SbAsP₂ in P1, triclinic, atomically thin sheet, 1L
functional: PBE+D3(BJ)
remark: doubtful
conduction band minimum below the vacuum level: 3.29 eV

CrBr₃ (chromium tribromide) in R-3, rhombohedral, atomically thin sheet, 1L
functional: LAK
conduction band minimum below the vacuum level: 4.72 eV

(11-20) BaCa₂S₃ surface in P-3m1, trigonal, 8.3 Å thick layer
functional: PBE+D4
conduction band minimum below the vacuum level: 2.10 eV

tiemannite (mercury selenide), (110) slab, 10.9 Å thick layer
functional: DFT-HSE06
conduction band minimum below the vacuum level: 4.76 eV

ZnAl₂P₂I₂, atomically thin sheet
functional: HSEsol
remark: doubtful
conduction band minimum below the vacuum level: 3.25 eV

zinc-blende SiGe in F-43m, (110) surface, 5.9 Å film, hydrogen-capped
functional: WC
conduction band minimum below the vacuum level: 2.96 eV

CaI₂ (calcium iodide) in Pnnm, orthorhombic, (001) slab, 9.1 Å thick layer
functional: PBEsol+D3(BJ)
conduction band minimum below the vacuum level: 2.44 eV

GeBiSbTe₄ in R3m, rhombohedral, atomically thin sheet, 2-layer stack
functional: HSEsol
remark: doubtful
conduction band minimum below the vacuum level: 4.35 eV